First-principles data

thermal ALD of rhodium on Rh(111) with Rh(N,N'-dimethylacetamidinate)(CO)2 followed by H2, doses: 10 Pa for 2 s then 100 Pa for 10 s, with 5 s purges, Me-amd: N,N'-dimethylacetamidinate by a mean-field microkinetic model on rev-vdW-DF2 (worse than guessing on published processes) (remark: this model missed its lab check; the model has no sink for the precursor's carbon, so any that stays limits growth; no growth of Rh; that may be false, as this functional puts deposition too far uphill) -> net Rh GPC at 100 °C 0.00 atoms/nm², net Rh GPC at 200 °C 0.018 atoms/nm²